Simulation summary

When SrMoFeP2 (I-4m2, no. 119) (uud spin arrangement) is calculated with DFT-HSE06, the density of states within about 0.4 eV of the Fermi energy is 0.270 states/eV per atom, the spin polarization near the Fermi level is 1.82 % and the maximum site-projected spin moment is 2.726 μB.
We ran DFT-HSE06 on SrCaNI (P-3m1) and found that its density is 4.490 g/cc, its mean nearest-neighbour (NN) spacing is 2.761 angstrom, its lattice constant a is 3.899 angstrom, its lattice constant c is 15.09 angstrom and its minimum nearest-neighbour distance for Ca is 2.540 angstrom.
When SnPtSe4 (C2/m) is calculated with r2SCAN+rVV10, the V/N is 23.8 Å³/atom.
We ran DFT (LDA) on ZrAu7 (Fm-3m, no. 225) and found that its bulk modulus B is 200 GPa.
When UFe2P2 (P4/nmm, no. 129) (biaxially strained by +1.5% in the (001) plane) is calculated with LDA (VWN), the density of states within about 0.2 eV of the Fermi energy is 1.377 states/eV per atom and the maximum site-projected spin moment is 0.000 μB.
We ran DFT-PBEsol on AgNaIn2Te4 (Amm2, no. 38) and found that its V/N is 34.7 Å³/atom.
We ran DFT (LDA) on CoNi3Al2 (Pmmm, no. 47) (uud spin arrangement) and found that its magnetic moment is 0.09 μB per atom.
When TlFeF6 (R-3, no. 148) is calculated with DFT-PBEsol, the maximum site-projected spin moment is 4.121 μB.
We ran DFT-PBEsol on Cd4PbTe5 (R-3m, no. 166) (4.5 GPa) (remark: doubtful) and found that its density of states within about 0.2 eV of the Fermi energy is 0.276 states/eV per atom.
When KMoOsO6 (P-31c, no. 163) is calculated with DFT-PBEsol (remark: doubtful), the magnetic moment is 0.15 μB per atom.
When Pt3Ni5 (I-4m2, no. 119) is calculated with DFT-PBEsol, the density is 14.84 g/cc, the mean nearest-neighbour (NN) spacing is 2.548 angstrom, the lattice constant a is 3.648 angstrom, the lattice constant c is 14.77 angstrom and the Pt-site bond length averaged over the 12 nearest neighbours is 2.603 angstrom.
When dihafnium selenide (Hf2Se) (P6_3/mmc, no. 194) is calculated with AM05, the V/N is 20.2 Å³/atom.
We ran DFT-PBEsol on Hf2ZrTiO8 (Pm) (+3% uniaxial strain along [001]) and found that its first-shell Ti bond distance (max.) is 2.005 angstrom and its average Poisson strain is -1.263 %.
When TiPt4S4Se6 (P3m1, no. 156) (under +6.75% shear between [1-100] and [0001]) is calculated with rev-vdW-DF2, the computed E_gap is 0.00 eV.
When FeCo (Pnma, no. 62) is calculated with DFT-PBEsol, the magnetic moment is 2.03 μB per atom. In experiments on FeCo (Pm-3m), the saturation moment per atom is 2.5 μB (0 K).
When RePt3O6 (Cmmm, no. 65) is calculated with DFT-r2SCAN, the density is 12.67 g/cc, the mean nearest-neighbour (NN) spacing is 2.025 angstrom, the lattice constant a is 6.714 angstrom, the unit-cell parameter b is 9.834 angstrom, the lattice constant c is 3.445 angstrom and the Re-site bond length averaged over the 8 nearest neighbours is 2.169 angstrom.